Relaxed structures from a DFT study of Br on N's site in Al7BN8 (Cm)

They can include metastable forms and reference structures, such as a clean host or a free molecule. Learned potentials proposed many of the starting structures, and made any amorphous part.

A periodic cell (Al105B15BrN119, charge +2), relaxed in r2SCAN:
240
Lattice="9.7746 -9.1373 5.2844 -9.7746 -9.1373 -5.2844 4.8652 -9.1373 -10.5552" pbc="T T T"
Al -5.07 -16.366 -13.348
Al 0.062 -22.864 -13.134
N -1.749 -19.641 -13.06
N -1.749 -16.909 -13.059
Al 0.063 -13.687 -13.134
N 0.828 -21.342 -12.281
B -1.844 -18.275 -12.28
N 0.675 -18.275 -12.267
N -4.232 -15.187 -12.282
Al -2.373 -15.231 -12.261
N 0.828 -15.209 -12.281
N 2.98 -21.331 -10.675
N -1.8 -18.275 -10.715
N 2.98 -15.22 -10.675
N -1.928 -12.189 -10.682
Al -4.913 -15.224 -10.557
Al -0.037 -12.191 -10.563
N 3.13 -24.376 -10.531
Al 0.129 -21.327 -10.529
Al 0.099 -18.276 -10.515
N 3.13 -18.275 -10.524
N -1.758 -15.233 -10.538
Al 0.129 -15.224 -10.529
N 3.13 -12.175 -10.531
N 5.495 -25.887 -9.657
Al 2.405 -10.691 -9.693
N 5.494 -10.663 -9.657
Al 2.482 -22.878 -9.645
N 5.489 -22.822 -9.632
N 0.631 -19.791 -9.622
Al 2.512 -19.778 -9.633
N 5.488 -19.826 -9.632
N 0.631 -16.76 -9.622
Al 2.512 -16.773 -9.633
N -4.266 -16.711 -9.603
Al -2.366 -16.721 -9.645
N 5.488 -16.725 -9.632
N -4.288 -13.738 -9.643
Al -2.407 -13.74 -9.647
N 0.602 -13.675 -9.634
Al 2.482 -13.672 -9.645
N 5.489 -13.728 -9.632
N 0.554 -10.685 -9.649
Al 4.705 -11.045 -8.063
Al 4.95 -19.772 -7.853
Al 9.833 -19.808 -7.853
Al 4.95 -16.778 -7.853
Al 9.833 -16.743 -7.853
Al -4.819 -13.689 -7.86
Al 0.051 -13.729 -7.859
Al -4.819 -10.67 -7.86
Al 0.046 -10.653 -7.858
N 3.039 -22.968 -7.799
Al 4.965 -22.777 -7.849
N 7.918 -22.728 -7.798
N 7.918 -19.926 -7.796
Al 0.077 -19.809 -7.847
N 3.038 -19.673 -7.791
N 3.038 -16.877 -7.791
Al 0.077 -16.742 -7.847
N -1.845 -16.635 -7.807
N 7.918 -16.625 -7.796
N -1.86 -13.838 -7.806
Al 4.965 -13.772 -7.849
N 7.918 -13.822 -7.798
N 3.038 -13.582 -7.798
N -6.736 -10.786 -7.801
N 2.917 -10.816 -7.827
N -1.863 -10.536 -7.802
N 2.916 -7.459 -7.827
N 0.654 -21.322 -6.991
Al 2.492 -21.315 -6.976
N 5.707 -21.293 -7.002
B 7.333 -21.309 -6.987
N 10.421 -21.317 -6.984
N 0.822 -18.275 -7.013
B 2.453 -18.275 -6.989
N 5.537 -18.275 -6.988
Al 7.372 -18.275 -6.982
N 10.579 -18.276 -7.008
N 5.707 -15.257 -7.002
N -4.061 -15.212 -7
B -2.432 -15.221 -6.994
N 0.655 -15.228 -6.991
Al 2.493 -15.236 -6.976
B 7.333 -15.241 -6.987
N 10.421 -15.234 -6.984
B -7.312 -12.179 -7.014
N -4.234 -12.183 -7
Al -2.396 -12.186 -6.989
N 0.785 -12.2 -7.008
B 2.388 -12.21 -6.987
N 5.543 -12.225 -6.998
Al 7.402 -12.182 -6.977
N -4.072 -9.138 -7.02
B -2.445 -9.137 -7.005
N 0.634 -9.137 -6.997
Al 2.463 -9.137 -6.984
Br 5.556 -9.137 -7.041
N 2.976 -18.275 -5.396
N 12.728 -18.275 -5.388
N -1.905 -15.233 -5.402
N 7.846 -15.224 -5.398
N -6.785 -12.182 -5.396
N 2.961 -12.175 -5.408
N -1.911 -9.138 -5.408
N 2.961 -6.099 -5.408
N 3.132 -21.322 -5.254
Al 0.129 -18.275 -5.257
Al 4.875 -18.275 -5.273
N 7.988 -18.275 -5.256
Al 9.848 -18.275 -5.265
Al 14.627 -18.275 -5.273
Al -0.007 -15.233 -5.276
N 3.132 -15.227 -5.253
Al 9.737 -15.223 -5.279
Al -4.881 -12.188 -5.284
N -1.766 -12.196 -5.263
Al 0.097 -12.198 -5.257
Al 4.862 -12.189 -5.272
N 8.017 -12.18 -5.253
N -6.633 -9.138 -5.254
Al -4.744 -9.138 -5.264
Al -0.023 -9.137 -5.28
Al 0.097 -6.077 -5.257
Al 5.006 -21.314 -5.246
Al 5.007 -15.235 -5.246
N 3.024 -9.137 -5.215
Al 4.793 -9.137 -4.861
N 0.613 -19.821 -4.359
Al 2.494 -19.828 -4.365
N 5.488 -19.772 -4.351
Al 7.365 -19.766 -4.362
Al -2.389 -16.786 -4.368
N 5.488 -16.778 -4.351
Al 7.365 -16.784 -4.361
N 0.613 -16.729 -4.359
Al 2.495 -16.721 -4.365
N 10.328 -16.728 -4.364
Al 12.18 -16.722 -4.408
N -4.271 -13.679 -4.353
Al -2.392 -13.681 -4.367
N 0.612 -13.732 -4.362
Al 2.489 -13.745 -4.364
N 5.487 -13.675 -4.358
Al 7.367 -13.673 -4.363
N -4.252 -10.688 -4.376
Al -2.372 -10.695 -4.383
Al 7.408 -10.692 -4.361
Al -7.245 -10.63 -4.372
N 0.566 -10.646 -4.354
Al -7.245 -7.646 -4.372
N -4.252 -7.588 -4.375
Al -2.372 -7.58 -4.383
N 0.566 -7.629 -4.354
N 0.612 -4.543 -4.362
Al 2.488 -4.53 -4.363
N 10.376 -13.739 -4.35
Al 2.421 -10.659 -4.344
N 5.508 -10.702 -4.318
Al 2.421 -7.615 -4.344
Al 0.075 -16.769 -2.587
Al 9.82 -16.759 -2.574
Al 4.956 -16.742 -2.576
Al 0.077 -13.69 -2.592
Al 4.956 -13.723 -2.576
Al 9.825 -13.684 -2.575
Al -4.691 -10.68 -2.593
Al 0.06 -10.676 -2.57
Al -4.69 -7.597 -2.592
Al 0.06 -7.6 -2.57
Al 0.077 -4.586 -2.592
N -1.843 -16.88 -2.521
N 7.912 -16.876 -2.518
N 3.039 -16.627 -2.516
N 3.042 -13.832 -2.521
N -1.835 -13.586 -2.521
N 7.915 -13.575 -2.522
N -1.852 -10.792 -2.521
N 7.929 -10.778 -2.522
Al 4.965 -10.684 -2.52
N 3.044 -10.539 -2.526
N 3.044 -7.736 -2.526
Al 4.965 -7.591 -2.52
N -1.852 -7.484 -2.521
N -1.835 -4.69 -2.521
N 3.042 -4.444 -2.52
N 0.834 -15.225 -1.763
N 0.834 -3.05 -1.762
N 0.66 -18.275 -1.706
Al 2.503 -18.275 -1.703
Al -2.379 -15.23 -1.71
B 2.462 -15.233 -1.73
N 5.54 -15.23 -1.716
Al 7.378 -15.226 -1.705
N 10.56 -15.213 -1.724
B 12.162 -15.202 -1.703
B -2.412 -12.202 -1.712
N 0.664 -12.184 -1.716
Al 2.503 -12.19 -1.698
N 5.714 -12.201 -1.716
B 7.342 -12.192 -1.709
Al -2.345 -9.138 -1.699
N 0.821 -9.138 -1.739
B 2.451 -9.138 -1.713
N 5.543 -9.137 -1.713
Al 7.391 -9.138 -1.694
B -2.412 -6.074 -1.712
N 0.664 -6.091 -1.716
Al 2.503 -6.085 -1.698
Al -2.379 -3.046 -1.71
N 2.989 -15.231 -0.112
N 7.869 -12.18 -0.118
N 2.983 -9.138 -0.124
Al 0.148 -15.202 -0.037
Al 4.893 -15.225 0.001
N 8.009 -15.217 0.021
Al 0.009 -12.182 0
N 3.144 -12.183 0.024
Al 5.02 -12.189 0.039
Al 9.767 -12.18 0.009
Al 0.146 -9.138 0.027
Al 4.884 -9.138 0.012
N 8.025 -9.138 0.028
Al 0.009 -6.094 0
N 3.143 -6.093 0.024
Al 5.02 -6.087 0.039
Al 0.148 -3.073 -0.036
Al 2.512 -13.673 0.913
N 5.504 -13.735 0.932
Al 7.383 -13.732 0.918
Al 2.504 -10.694 0.916
N 5.504 -10.635 0.925
Al 7.385 -10.627 0.916
Al 2.504 -7.583 0.916
N 5.503 -7.641 0.925
Al 2.511 -4.604 0.913
Al 9.85 -10.644 2.698
N 7.931 -10.534 2.764
B 7.342 -9.138 3.552

A periodic cell (Al105B15BrN119), relaxed in r2SCAN:
240
Lattice="9.7746 -9.1373 5.2844 -9.7746 -9.1373 -5.2844 4.8652 -9.1373 -10.5552" pbc="T T T"
Al -5.129 -16.448 -13.356
Al 0.065 -22.864 -13.142
N -1.726 -19.646 -13.069
N -1.726 -16.904 -13.069
Al 0.066 -13.686 -13.143
N 0.838 -21.344 -12.293
B -1.857 -18.275 -12.286
N 0.695 -18.275 -12.279
N -4.249 -15.214 -12.31
Al -2.39 -15.238 -12.28
N 0.838 -15.206 -12.293
N 2.984 -21.34 -10.687
N -1.771 -18.275 -10.71
N 2.984 -15.209 -10.687
N -1.907 -12.185 -10.697
Al -4.922 -15.216 -10.577
N -1.753 -15.233 -10.558
Al -0.002 -12.174 -10.565
N 3.127 -24.422 -10.514
Al 0.136 -21.329 -10.544
Al 0.118 -18.275 -10.528
N 3.137 -18.275 -10.535
Al 0.135 -15.221 -10.544
N 3.127 -12.128 -10.514
Al 4.774 -9.138 -10.503
N 5.519 -25.876 -9.662
Al -2.365 -16.721 -9.665
N -4.276 -13.732 -9.658
Al -2.396 -13.737 -9.669
N 0.585 -10.675 -9.658
N 5.519 -10.675 -9.663
Al 2.49 -22.906 -9.64
N 5.492 -22.819 -9.645
N 0.645 -19.793 -9.634
Al 2.525 -19.783 -9.643
N 5.488 -19.825 -9.646
N 0.645 -16.757 -9.635
Al 2.524 -16.766 -9.644
N -4.265 -16.711 -9.623
N 5.488 -16.725 -9.646
N 0.603 -13.678 -9.642
N 5.492 -13.731 -9.645
Al 2.49 -13.644 -9.64
Al 2.475 -10.54 -9.623
Al 4.645 -10.965 -8.072
Al 4.954 -22.793 -7.861
Al 0.076 -19.801 -7.864
Al 4.96 -19.775 -7.863
Al 4.96 -16.774 -7.862
Al 0.076 -16.749 -7.864
Al 4.954 -13.757 -7.861
Al -4.812 -13.681 -7.878
Al 0.05 -13.748 -7.867
Al -4.807 -10.664 -7.869
Al 0.099 -10.663 -7.866
N 3.037 -22.882 -7.801
N 7.922 -22.734 -7.811
N 7.914 -19.931 -7.816
N 3.048 -19.653 -7.799
N 3.047 -16.896 -7.799
N -1.844 -16.637 -7.83
N 7.914 -16.619 -7.816
N -1.862 -13.844 -7.823
N 7.921 -13.816 -7.811
N 3.037 -13.668 -7.801
N -6.727 -10.777 -7.8
N -1.836 -10.537 -7.811
N 2.866 -11.037 -7.716
N 2.867 -7.238 -7.716
Al 2.551 -9.138 -7.202
N 10.545 -18.275 -7.077
N 0.652 -21.3 -6.995
Al 2.493 -21.279 -6.978
N 5.714 -21.299 -7.012
B 7.337 -21.31 -6.997
N 10.423 -21.314 -7.001
N 0.828 -18.275 -7.025
B 2.469 -18.275 -7.008
N 5.551 -18.275 -6.999
Al 7.39 -18.275 -6.994
N 0.652 -15.25 -6.995
Al 2.493 -15.271 -6.978
N 5.714 -15.252 -7.012
N -4.064 -15.21 -7.023
B -2.431 -15.209 -7.016
B 7.337 -15.24 -6.997
N 10.423 -15.236 -7.001
B 2.381 -12.278 -6.975
B -7.305 -12.173 -7.013
N -4.218 -12.179 -7.012
Al -2.376 -12.183 -6.998
N 0.755 -12.25 -6.995
N 5.526 -12.199 -7.026
Al 7.385 -12.174 -6.996
N -4.052 -9.137 -7.029
B -2.415 -9.137 -7.018
N 0.679 -9.137 -7.026
Br 5.643 -9.139 -7.037
N 12.682 -18.275 -5.639
N 2.993 -18.274 -5.402
N -1.906 -15.226 -5.434
N 7.867 -15.226 -5.412
N -6.764 -12.18 -5.402
N 2.958 -12.232 -5.357
N -1.884 -9.137 -5.424
N 2.957 -6.042 -5.357
N 3.135 -21.301 -5.252
Al 5.012 -21.31 -5.257
Al 0.13 -18.275 -5.269
Al 4.894 -18.274 -5.279
N 8.014 -18.274 -5.273
Al 9.894 -18.274 -5.29
Al -0.007 -15.245 -5.281
N 3.136 -15.248 -5.252
Al 5.012 -15.239 -5.256
Al 9.773 -15.238 -5.28
Al -4.865 -12.184 -5.294
N -1.765 -12.202 -5.263
Al 0.1 -12.216 -5.255
Al 4.853 -12.196 -5.294
N 8.022 -12.179 -5.273
N -6.612 -9.138 -5.256
Al -4.731 -9.138 -5.274
Al 0.018 -9.137 -5.32
N 3.03 -9.137 -5.298
Al 0.1 -6.059 -5.254
Al 4.786 -9.137 -4.899
N 0.622 -19.812 -4.363
Al 2.5 -19.814 -4.362
N 5.51 -19.771 -4.359
Al 7.396 -19.762 -4.371
Al -2.395 -16.778 -4.413
N 5.51 -16.779 -4.359
Al 7.396 -16.786 -4.37
N 0.622 -16.737 -4.363
Al 2.5 -16.734 -4.362
N 10.36 -16.736 -4.373
N 0.604 -13.754 -4.355
N -4.267 -13.682 -4.364
Al -2.388 -13.688 -4.368
N 5.499 -13.68 -4.374
Al 7.378 -13.675 -4.384
N 10.378 -13.735 -4.357
N -4.23 -10.686 -4.386
Al -2.351 -10.69 -4.394
Al 2.435 -10.659 -4.403
Al 7.409 -10.691 -4.381
Al -7.244 -10.628 -4.379
N 0.575 -10.65 -4.375
Al -7.244 -7.648 -4.379
N -4.23 -7.59 -4.386
Al -2.351 -7.585 -4.394
N 0.575 -7.625 -4.375
Al 2.435 -7.617 -4.403
N 0.604 -4.521 -4.355
Al 12.25 -16.874 -4.338
Al 2.485 -13.771 -4.349
N 5.51 -10.701 -4.339
Al 2.485 -4.504 -4.35
N -1.846 -16.855 -2.604
Al 0.067 -16.778 -2.586
Al 4.968 -16.747 -2.584
Al 9.874 -16.749 -2.582
Al 0.075 -13.705 -2.586
Al 4.963 -13.731 -2.593
Al 9.825 -13.664 -2.582
Al -4.677 -10.678 -2.603
Al 0.076 -10.678 -2.592
N 3.042 -10.537 -2.553
N 3.042 -7.738 -2.553
Al -4.677 -7.597 -2.603
Al 0.075 -7.597 -2.592
Al 0.075 -4.571 -2.586
N 7.939 -16.874 -2.526
N 3.048 -16.635 -2.516
N 3.048 -13.849 -2.517
N -1.836 -13.596 -2.517
N 7.913 -13.569 -2.539
N -1.834 -10.791 -2.533
N 7.931 -10.775 -2.546
Al 4.962 -10.684 -2.547
Al 4.961 -7.591 -2.547
N -1.835 -7.484 -2.533
N -1.836 -4.679 -2.517
N 3.048 -4.426 -2.516
N 0.839 -15.232 -1.76
N 0.827 -9.138 -1.757
N 0.839 -3.042 -1.76
N 0.647 -18.275 -1.685
Al 2.487 -18.275 -1.69
Al -2.373 -15.263 -1.698
B 2.47 -15.24 -1.728
N 5.557 -15.233 -1.728
Al 7.399 -15.229 -1.713
N 10.53 -15.162 -1.711
B 12.156 -15.134 -1.69
B -2.404 -12.217 -1.716
N 0.669 -12.187 -1.73
Al 2.506 -12.192 -1.721
N 5.71 -12.202 -1.738
B 7.343 -12.203 -1.732
Al -2.328 -9.138 -1.714
B 2.455 -9.138 -1.742
N 5.54 -9.138 -1.736
Al 7.388 -9.137 -1.725
B -2.404 -6.058 -1.716
N 0.669 -6.088 -1.731
Al 2.506 -6.083 -1.721
Al -2.374 -3.013 -1.699
N 3.011 -15.234 -0.117
N 7.869 -12.186 -0.149
N 2.981 -9.138 -0.142
Al 0.139 -15.216 -0.029
Al 4.91 -15.228 -0.009
N 8.01 -15.21 0.022
Al 0.012 -12.188 -0.013
N 3.141 -12.187 0.006
Al 5.016 -12.195 0.015
Al 9.768 -12.168 0.003
Al 0.151 -9.138 0.009
Al 4.88 -9.138 -0.011
N 8.025 -9.137 -0.008
Al 0.012 -6.087 -0.013
N 3.141 -6.088 0.006
Al 5.016 -6.08 0.015
Al 0.139 -3.06 -0.029
Al 2.511 -13.68 0.901
N 5.508 -13.731 0.921
Al 7.387 -13.725 0.917
Al 2.505 -10.697 0.897
N 5.496 -10.641 0.89
Al 7.38 -10.634 0.871
Al 2.505 -7.579 0.897
N 5.496 -7.635 0.89
Al 2.511 -4.596 0.9
Al 4.964 -10.676 2.673
N 7.928 -10.558 2.68
Al 9.842 -10.634 2.698
Al 4.964 -7.599 2.673
B 7.335 -9.138 3.462

A periodic cell (Al105B15BrN119, charge -2), relaxed in r2SCAN:
240
Lattice="9.7746 -9.1373 5.2844 -9.7746 -9.1373 -5.2844 4.8652 -9.1373 -10.5552" pbc="T T T"
Al -4.892 -18.238 -15.796
N -1.387 -15.488 -13.867
Al -4.954 -16.692 -13.189
Al -0.045 -13.716 -13.176
Al 0.043 -22.851 -13.139
N -1.743 -19.983 -13.019
Br -2.541 -17.467 -12.771
Al -2.393 -14.943 -12.354
N 0.837 -21.329 -12.28
N 0.566 -18.176 -12.332
N -4.253 -15.161 -12.333
N 0.898 -15.16 -12.281
B -2.487 -19.084 -11.784
N 2.994 -21.316 -10.69
N 2.997 -15.208 -10.67
N 3.107 -24.332 -10.563
N 3.098 -18.261 -10.562
Al -4.89 -15.249 -10.614
N -1.756 -15.238 -10.612
Al 0.13 -15.216 -10.569
Al -0.037 -12.165 -10.574
N -1.933 -12.132 -10.618
Al 0.098 -21.33 -10.532
Al 0.038 -18.291 -10.546
N 3.136 -12.163 -10.538
N -1.806 -18.469 -10.424
N -4.256 -16.802 -9.757
N 5.478 -25.825 -9.689
Al 2.475 -22.854 -9.655
Al 2.505 -19.77 -9.662
Al -2.377 -16.769 -9.696
N 0.609 -16.76 -9.651
Al 2.487 -16.763 -9.66
N -4.283 -13.746 -9.666
Al -2.395 -13.739 -9.67
N 0.591 -13.668 -9.655
Al 2.476 -13.658 -9.659
N 0.6 -10.673 -9.652
N 5.519 -22.802 -9.645
N 0.644 -19.799 -9.643
N 5.469 -19.798 -9.64
N 5.477 -16.719 -9.641
N 5.492 -13.716 -9.633
Al 2.478 -10.685 -9.642
N 5.516 -10.583 -9.536
Al 4.934 -22.785 -7.883
Al 0.054 -19.818 -7.873
Al 9.819 -19.8 -7.855
Al 4.924 -19.742 -7.86
Al 4.928 -16.754 -7.864
Al 0.051 -16.743 -7.879
Al 9.824 -16.737 -7.86
Al -4.815 -13.696 -7.884
Al 0.055 -13.717 -7.878
Al 4.9 -13.72 -7.87
Al -4.82 -10.66 -7.854
Al 0.085 -10.628 -7.868
N 3.016 -22.914 -7.821
N 7.902 -19.808 -7.795
N 3.014 -19.648 -7.811
N 3.014 -16.88 -7.818
N -1.867 -16.631 -7.829
N 7.907 -16.619 -7.804
N 7.899 -13.907 -7.782
N -1.864 -13.842 -7.821
N 2.993 -13.609 -7.825
N 2.978 -10.854 -7.805
N -6.737 -10.773 -7.787
N -1.843 -10.517 -7.796
N 2.931 -7.372 -7.838
N 7.847 -22.387 -7.712
Al 4.92 -10.603 -7.726
N -4.077 -15.247 -7.059
N 0.647 -21.311 -6.987
Al 2.488 -21.296 -6.981
N 10.406 -21.32 -7.007
N 5.648 -21.238 -7.005
B 7.308 -21.182 -7.008
N 0.793 -18.277 -7.032
B 2.434 -18.281 -7.019
N 10.58 -18.265 -7.011
N 5.517 -18.244 -6.986
Al 7.357 -18.223 -6.966
B -2.447 -15.237 -7.032
N 0.629 -15.235 -7.01
Al 2.469 -15.238 -7.005
N 5.68 -15.242 -7.021
B 7.328 -15.247 -7.019
N 10.412 -15.224 -6.997
B -7.317 -12.155 -6.982
N -4.228 -12.186 -7.01
Al -2.385 -12.178 -7.003
N 0.78 -12.186 -7.033
B 2.418 -12.169 -7.026
N 5.471 -12.25 -6.987
N -4.06 -9.137 -7.024
B -2.416 -9.133 -7.001
N 0.711 -9.124 -7.015
Al 2.602 -9.121 -7.008
Al 7.31 -12.329 -6.92
N 2.958 -18.279 -5.422
N 12.747 -18.256 -5.382
N 7.848 -15.25 -5.392
N -1.932 -15.23 -5.417
N -6.787 -12.16 -5.391
N 2.939 -12.188 -5.422
Al 5.016 -9.263 -5.399
N -1.857 -9.144 -5.422
N 2.978 -6.083 -5.411
Al 5.003 -21.307 -5.255
Al 0.11 -18.279 -5.27
Al 4.861 -18.267 -5.271
Al 9.876 -18.268 -5.258
Al -0.032 -15.232 -5.296
N 3.11 -15.236 -5.284
Al 4.992 -15.243 -5.262
Al 9.742 -15.223 -5.28
Al -4.889 -12.173 -5.29
N -1.766 -12.183 -5.272
Al 0.11 -12.176 -5.28
Al 4.838 -12.223 -5.267
Al -4.732 -9.119 -5.263
Al 0.04 -9.134 -5.305
Al 0.139 -6.066 -5.253
N 3.124 -21.306 -5.249
N 8 -18.261 -5.244
N 7.998 -12.26 -5.203
N 3.104 -9.152 -5.231
N -6.622 -9.081 -5.222
Al 2.487 -19.82 -4.355
Al -2.402 -16.784 -4.377
N 5.489 -16.778 -4.352
N 0.59 -16.73 -4.379
Al 2.473 -16.731 -4.398
N 10.355 -16.717 -4.369
Al 12.228 -16.682 -4.393
N -4.291 -13.68 -4.372
Al -2.407 -13.668 -4.385
N 0.582 -13.729 -4.397
Al 2.462 -13.73 -4.42
N 10.371 -13.734 -4.351
N -4.257 -10.681 -4.374
Al -2.374 -10.677 -4.389
N 0.597 -10.641 -4.362
Al 2.483 -10.636 -4.362
N -4.151 -7.599 -4.439
Al -2.318 -7.583 -4.399
N 0.616 -7.627 -4.367
Al 2.499 -7.646 -4.384
Al 2.508 -4.534 -4.369
N 0.605 -19.81 -4.345
N 5.478 -19.76 -4.345
Al 7.365 -19.742 -4.338
Al 7.369 -16.781 -4.345
N 5.48 -13.714 -4.347
Al 7.353 -13.732 -4.325
N 5.413 -10.753 -4.294
Al 7.295 -10.817 -4.26
Al -7.239 -10.611 -4.3
N 0.632 -4.524 -4.345
Al 4.968 -7.654 -2.657
Al -4.748 -7.414 -2.712
Al 0.066 -16.757 -2.591
Al 9.861 -16.752 -2.572
N 3.028 -16.655 -2.594
Al 4.943 -16.729 -2.571
N 3.015 -13.782 -2.617
Al 0.05 -13.669 -2.622
Al 4.937 -13.725 -2.568
Al 9.822 -13.683 -2.571
Al -4.75 -10.665 -2.58
Al 0.058 -10.652 -2.587
Al 0.085 -7.585 -2.588
Al 0.097 -4.552 -2.565
N -1.853 -16.871 -2.533
N 7.931 -16.871 -2.506
N -1.857 -13.564 -2.547
N 7.911 -13.595 -2.494
N -1.866 -10.755 -2.53
N 7.908 -10.839 -2.462
Al 4.908 -10.662 -2.543
N 3.004 -10.527 -2.497
N 3.052 -7.729 -2.543
N -1.819 -7.47 -2.534
N -1.806 -4.666 -2.516
N 3.047 -4.431 -2.519
N 0.775 -15.196 -1.814
B 2.437 -15.154 -1.829
B 12.187 -15.202 -1.754
N 0.661 -18.258 -1.693
Al 2.508 -18.256 -1.69
Al -2.386 -15.213 -1.728
N 5.525 -15.226 -1.688
Al 7.364 -15.231 -1.672
N 10.569 -15.196 -1.728
B -2.426 -12.186 -1.717
N 0.644 -12.171 -1.735
Al 2.486 -12.193 -1.696
N 5.694 -12.19 -1.716
B 7.333 -12.184 -1.681
Al 7.373 -9.152 -1.713
Al -2.42 -9.087 -1.736
N 0.819 -9.122 -1.746
B 2.449 -9.148 -1.724
N 5.534 -9.137 -1.728
N 0.679 -6.078 -1.719
Al 2.519 -6.088 -1.716
B -2.4 -6.034 -1.71
Al -2.395 -3.037 -1.707
N 0.833 -3.015 -1.704
N 2.94 -15.146 -0.415
N 7.873 -12.18 -0.09
N 2.976 -9.132 -0.129
Al 0.123 -15.167 -0.033
N 8.051 -15.202 0.032
Al 0.03 -12.179 -0.004
N 3.129 -12.196 0.034
Al 5.005 -12.177 0.031
Al 9.767 -12.175 0.018
Al 0.12 -9.122 0.003
Al 4.874 -9.128 -0.01
N 8.008 -9.136 0.016
Al 0.018 -6.071 -0.004
N 3.136 -6.086 0.018
Al 5.012 -6.095 -0.003
Al 4.812 -15.218 0.068
Al 0.151 -2.998 0.072
Al 2.514 -16.566 0.726
N 5.52 -13.696 0.916
Al 7.379 -13.731 0.933
Al 2.494 -10.692 0.917
N 5.493 -10.616 0.919
Al 7.373 -10.625 0.921
Al 2.495 -7.581 0.907
N 5.492 -7.633 0.914
Al 2.504 -4.595 0.922
Al 2.581 -13.76 0.968
Al 9.845 -10.629 2.724
N 7.928 -10.519 2.765
B 7.344 -9.129 3.565
